orthorhombic Sc3RhGa5 (Amm2)
functional: r2SCAN
mean ε2 over 800–2500 nm (interband only, no Drude term): 29